Within rev-vdW-DF2 on r2SCAN+rVV10 geometries, one Kr atom in ordinary-density a-SiO2 constructed with a bond-switching algorithm (remark: not checked against measurements; the glass is a bond-switching model) is found to have a solution energy at the most stable site (relative to the free gas, negative if bound, median of 5 cells) of -0.25 eV.